At the r2SCAN+rVV10 level, cubic K₂TcCl₆ (space group Fm3̄m, cubic) shows a closest Tc–Cl contact distance of 2.36 angstrom and a closest K–Cl contact distance of 3.43 angstrom. According to r2SCAN, Ru2InSn (space group P4/mmm) has a closest Ru–Sn contact distance of 2.74 angstrom and a closest Ru–In contact distance of 2.80 angstrom. According to r2SCAN+rVV10, monoclinic Tl₃CeSe₃ (space group P2₁/m, monoclinic) has a closest Ce–Se contact distance of 2.93 angstrom and a closest Tl–Se contact distance of 3.02 angstrom. According to r2SCAN+rVV10, tetragonal Fr₃KTe₂ (space group P4̄m2, tetragonal) has a closest Fr–Te contact distance of 3.76 angstrom and a closest K–Te contact distance of 3.76 angstrom. At the r2SCAN level, Ni2Pd3 (space group C2/c) shows a closest Ni–Pd contact distance of 2.56 angstrom. At the r2SCAN level, orthorhombic Ga₂SeS₂ (space group Imm2, orthorhombic) shows a closest Ga–S contact distance of 2.33 angstrom and a closest Ga–Se contact distance of 2.33 angstrom. At the r2SCAN level, tetragonal PdAg₄Au₄ (space group I4/mmm, tetragonal) shows a closest Ag–Ag contact distance of 2.84 angstrom and a closest Pd–Au contact distance of 2.84 angstrom. According to r2SCAN+U, rhombohedral Ag₂MgMnCl₆ (space group R3, rhombohedral) has a closest Mg–Cl contact distance of 2.50 angstrom, a closest Mn–Cl contact distance of 2.53 angstrom and a closest Ag–Cl contact distance of 2.60 angstrom. According to r2SCAN, tetragonal FePd₅Au₂ (space group I4/mmm, tetragonal) has a closest Fe–Pd contact distance of 2.78 angstrom, a closest Pd–Au contact distance of 2.78 angstrom and a closest Pd–Pd contact distance of 2.78 angstrom. At the r2SCAN level, orthorhombic ZrCrMn (space group Imma, orthorhombic) shows a closest Cr–Mn contact distance of 2.57 angstrom and a closest Zr–Mn contact distance of 2.95 angstrom. According to r2SCAN, tetragonal BaAl₂Si₂ (space group I4/mmm, tetragonal) has a closest Al–Si contact distance of 2.54 angstrom and a closest Ba–Si contact distance of 3.48 angstrom. According to r2SCAN+rVV10, Rb2NaLiSe2 (space group Ibam) has a closest Li–Se contact distance of 2.71 angstrom, a closest Na–Se contact distance of 2.87 angstrom and a closest Rb–Se contact distance of 3.42 angstrom. At the r2SCAN level, cubic ZrPdCuIn (space group F4̄3m, cubic) shows a closest Pd–In contact distance of 2.81 angstrom and a closest Zr–Cu contact distance of 2.81 angstrom. According to r2SCAN, orthorhombic Ti₃Si₄ (space group Cmcm, orthorhombic) has a closest Si–Si contact distance of 2.35 angstrom and a closest Ti–Si contact distance of 2.54 angstrom. At the r2SCAN level, cubic ZrTaMoIr (space group F4̄3m, cubic) shows a closest Ta–Ir contact distance of 2.81 angstrom, a closest Ta–Mo contact distance of 2.81 angstrom and a closest Zr–Mo contact distance of 2.81 angstrom. According to r2SCAN+rVV10, monoclinic K₂UO₂I₄ (space group C2/m, monoclinic) has a closest U–O contact distance of 1.76 angstrom, a closest U–I contact distance of 3.06 angstrom and a closest K–I contact distance of 3.61 angstrom. At the r2SCAN level, tetragonal ScAsTe (space group P4/nmm, tetragonal) shows a closest As–As contact distance of 2.77 angstrom, a closest Sc–As contact distance of 2.92 angstrom and a closest Sc–Te contact distance of 2.96 angstrom. According to r2SCAN+rVV10, monoclinic SnSiS₃ (space group P2₁/c, monoclinic) has a closest Si–S contact distance of 2.10 angstrom and a closest Sn–S contact distance of 2.62 angstrom. At the r2SCAN+rVV10 level, monoclinic BaSn₃S₆ (space group P2₁/m, monoclinic) shows a closest Sn–S contact distance of 2.48 angstrom and a closest Ba–S contact distance of 3.12 angstrom. At the r2SCAN+rVV10 level, triclinic BiBr₁₁ (space group P1̄, triclinic) shows a closest Br–Br contact distance of 2.50 angstrom and a closest Bi–Br contact distance of 2.80 angstrom. At the r2SCAN level, hexagonal SmPd₂Al₃ (space group P6/mmm, hexagonal) shows a closest Pd–Al contact distance of 2.62 angstrom and a closest Sm–Pd contact distance of 3.12 angstrom. According to r2SCAN, monoclinic Ta₁₁Al₄ (space group P2/m, monoclinic) has a closest Ta–Ta contact distance of 2.55 angstrom, a closest Ta–Al contact distance of 2.67 angstrom and a closest Al–Al contact distance of 2.69 angstrom. According to r2SCAN, Ag3NpS4 (space group P2/c) has a closest Ag–S contact distance of 2.61 angstrom and a closest Np–S contact distance of 2.64 angstrom. At the r2SCAN+U level, K3AcPu2O9 (space group C2) shows a closest Pu–O contact distance of 1.93 angstrom, a closest Ac–O contact distance of 2.37 angstrom and a closest K–O contact distance of 2.81 angstrom. At the r2SCAN level, tetragonal Cu₄Au₅Zn (space group P4/mmm, tetragonal) shows a closest Cu–Au contact distance of 2.67 angstrom and a closest Au–Zn contact distance of 2.73 angstrom. At the r2SCAN+rVV10 level, triclinic KHS₄ (space group P1̄, triclinic) shows a closest H–S contact distance of 1.37 angstrom, a closest S–S contact distance of 2.02 angstrom and a closest K–S contact distance of 3.19 angstrom. According to r2SCAN, triclinic AgCd₂ZnF₈ (space group P1̄, triclinic) has a closest Zn–F contact distance of 1.98 angstrom, a closest Ag–F contact distance of 2.10 angstrom and a closest Cd–F contact distance of 2.18 angstrom. At the r2SCAN+rVV10 level, monoclinic P₂O₃ (space group P2₁/c, monoclinic) shows a closest P–O contact distance of 1.62 angstrom. According to r2SCAN+rVV10, rhombohedral Tl₄Nd₃BiS₈ (space group R3̄m, rhombohedral) has a closest Bi–S contact distance of 2.84 angstrom, a closest Nd–S contact distance of 2.84 angstrom and a closest Tl–S contact distance of 3.22 angstrom. According to r2SCAN, Ca3Pt2Ag (space group Cmmm) has a closest Ca–Pt contact distance of 2.97 angstrom and a closest Ca–Ag contact distance of 3.06 angstrom. At the r2SCAN level, monoclinic V₂GaAl₂ (space group C2/c, monoclinic) shows a closest V–V contact distance of 2.56 angstrom, a closest V–Ga contact distance of 2.65 angstrom and a closest V–Al contact distance of 2.68 angstrom. At the r2SCAN level, orthorhombic ZrAsS (space group Immm, orthorhombic) shows a closest As–As contact distance of 2.42 angstrom and a closest Zr–S contact distance of 2.60 angstrom.